Calculated properties

| Crystal | Case | Theory | Remark | Result |
|---|---|---|---|---|
| single Co adatom on a coherently strained Cu bilayer on a substrate of Rh(111) | - | transition-state theory on PBEsol | not checked against measurements; the added element's arrangement is assumed; the prefactor is assumed, and may be tenfold off | rate per path of exchange with a surface atom (25 °C) 1.3e+07 s⁻¹; rate per path of exchange with a surface atom (100 °C) 1.5e+08 s⁻¹; rate per path of exchange with a surface atom (250 °C) 2.6e+09 s⁻¹; rate per path of exchange with a surface atom (400 °C) 1.2e+10 s⁻¹ |
| Al-N hydrolysis step in acidic wet etching of AlN (modeled by the Al(OH)F(H2O)-NHAl(OH)2(H2O) cluster) with aqueous H3O⁺ | hydrolytic pathway, 1 M etchant, 3 added explicit waters | ωB97M-V/SMD//B3LYP-D4 | this method missed its lab check; the metal has fewer neighbors than in many solids, so may react far more easily than its film; the metal may hold too few waters; ωB97M-V's barriers on metals are below measured ones; forms with a further bridge, which can be much lower, were left out | Gibbs energy barrier at 25 °C (largest rise from the reactants or any minimum reached first) 73.5 kJ/mol; log10 of the Eyring rate per bond in s⁻¹ (25 °C, 1 mol/L of etchant) -0.1 |